Calculated properties

At the the RPA on the bulk modulus (on r2SCAN's orbitals) level, OSiTi3 (Cmcm) shows a RPA bulk modulus of 169.8 GPa. At the the RPA on the bulk modulus (on r2SCAN's orbitals) level, N3ScZr2 (C2/m) shows a RPA bulk modulus of 249 GPa. At the the RPA on the bulk modulus (on r2SCAN's orbitals) level, AlCuS4Sn (Imma) shows a RPA bulk modulus of 93.3 GPa. At the the RPA on the bulk modulus (on r2SCAN's orbitals) level, CaLa2SnN (P4/mmm) shows a RPA bulk modulus of 73.1 GPa. According to the RPA on the bulk modulus (on r2SCAN's orbitals), Ca2Ni3O8 (C2/m) has a RPA bulk modulus of 139.7 GPa. According to the RPA on the bulk modulus (on r2SCAN's orbitals), Zn2SiSe4 (I-42m) has a RPA bulk modulus of 43.6 GPa. According to the RPA on the bulk modulus (on r2SCAN's orbitals), GaOZr3 (Cmcm) has a RPA bulk modulus of 155 GPa. At the the RPA on the bulk modulus (on r2SCAN's orbitals) level, AuBiPd4 (C2/m) shows a RPA bulk modulus of 156.9 GPa. According to the RPA on the bulk modulus (on r2SCAN's orbitals), CGaTi3 (Cmcm) has a RPA bulk modulus of 150 GPa. According to the RPA on the bulk modulus (on r2SCAN's orbitals), Ga5La3O14Zr (P321) has a RPA bulk modulus of 135.8 GPa. At the the RPA on the bulk modulus (on r2SCAN's orbitals) level, scheelite-type MoO4Sr shows a RPA bulk modulus of 72 GPa. When MoO4Sr (I41/a) is measured, the bulk modulus is 73 GPa. At the the RPA on the bulk modulus (on r2SCAN's orbitals) level, ZnInGaO4 (R3m) shows a RPA bulk modulus of 198.6 GPa.